Computed values

Compound & Symmetry & Theory & Remark & Formation enthalpy [eV per atom] \\
\hline
RhPt8 & I4/mmm & DFT-HSE06 & - & 0.00 \\
La$_{4}$BiAsSe$_{2}$ & #10 & vdW-DF3-opt1 & doubtful: it includes the strain energy of another functional's geometry & -1.68 \\